Calculated properties

chalcopyrite BeSnP$_2$ | HSE06 | computed E$_g$ (direct): 1.73 eV | computed SOC-corrected band gap: 1.58 eV
Na$_4$HgP$_2$ (R$\bar{3}$m) | HSE06+D3 | computed E$_g$ (direct): 1.98 eV | ρ$_{calc}$: 3.45 g/cm³ | energy relative to competing phases: 26 meV atom⁻¹